DFT results

At the PBEsol ΔSCF on r2SCAN+rVV10 geometries level, a surface Co atom (bonded to 9 Co, and to 2 Si of the adsorbate; 0.1 Å above the adsorbate-free surface's top heavy atom) beside reacted Si2H6 (split into H4Si2 (on Co) and 2 × H (on Co)) on bare Co(0001) (coverage 1.19 per nm²) (remark: its lab check passed, but had no case like this; its calibration, in a metal, may not carry over; other products may be lower; about the mean of a spin-split line) shows a core-level Co 2p3/2 binding energy (from the Fermi level, calibrated to one measured line) of 778.34 eV.